Sr/W co-substituted Pca2₁ HfO$_2$ (Sr on 3.12% of cation sites, W on 3.12% of cation sites), no applied stress, Hf$_{30}$SrWO$_{64}$ quasirandom supercell (one configuration), homogeneous reversal via polar-spacer layer interchange / r2SCAN+rVV10 / anion switching displacement relative to the cations (mean): 0.568 Å / path-averaged effective charge of an anion: -1.95 e
w-Zn$_{0.67}$Mg$_{0.33}$O with 4.17% Se on the anion sublattice, zero stress, single Zn$_{32}$Mg$_{16}$O$_{46}$Se$_2$ SQS, homogeneous polarization switching via the nonpolar h-BN-like phase / r2SCAN+rVV10 / anion switching displacement relative to the cations (mean): 1.204 Å / path-averaged effective charge of an anion: -1.99 e
wurtzite AlN with Ca on 16.7% of the cation sites and Ge on 16.7% of the cation sites, stress-free, one quasi-random Al32Ca8Ge8N48 cell, uniform polarization reversal through the layered hexagonal structure / r2SCAN+rVV10 / anion switching displacement relative to the cations (mean): 1.204 Å / path-averaged effective charge of an anion: -3.00 e
wurtzite-type GaN with beryllium substituted on 12.5% and silicon on 12.5% of the cation sites, zero stress, single Ga$_{36}$Be$_6$Si$_6$N$_{48}$ SQS, homogeneous polarization switching via the nonpolar h-BN-like phase / r2SCAN+rVV10 / anion switching displacement relative to the cations (mean): 1.239 Å / path-averaged effective charge of an anion: -2.98 e
polar orthorhombic (Pca21) Hf0.5Zr0.5O2 with Sn on 6.25% of the cation sites, (001) film at +2% biaxial strain, one quasi-random Hf15Zr15Sn2O64 cell, uniform polarization reversal with the polar and spacer layers swapping roles / r2SCAN+rVV10 / anion switching displacement relative to the cations (mean): 0.491 Å / path-averaged effective charge of an anion: -1.86 e
wz-ZnO with a cation-site Be concentration of 8.33%, ε = +2% (biaxial), (0001) film, Zn$_{44}$Be$_4$O$_{48}$ SQS supercell, collective wurtzite-to-wurtzite inversion via the layered-hexagonal geometry / r2SCAN+rVV10 / anion switching displacement relative to the cations (mean): 1.104 Å / path-averaged effective charge of an anion: -2.05 e
vacancy-compensated In-doped Pca2₁ ZrO$_2$, In on 6.25% of cation sites and vacancies on 1.56% of O sites, (111) epitaxial film, biaxial strain of 0%, alloy modelled by one Zr$_{30}$In$_2$O$_{63}$ SQS, spatially uniform switching where the spacer layers turn polar and the polar layers turn into spacers / r2SCAN+rVV10 / anion switching displacement relative to the cations (mean): 0.545 Å / path-averaged effective charge of an anion: -1.96 e
vacancy-compensated Ba-doped Pca2₁ HfO$_2$, Ba on 6.25% of cation sites and vacancies on 3.12% of O sites, uniform cation-plane-crossing switching path through Pbcm (oxygen crosses), (111) film, ε$_{biax}$ = +2%, one quasirandom Hf$_{30}$Ba$_2$O$_{62}$ cell / r2SCAN+rVV10 / anion switching displacement relative to the cations (mean): 0.763 Å / path-averaged effective charge of an anion: -2.04 e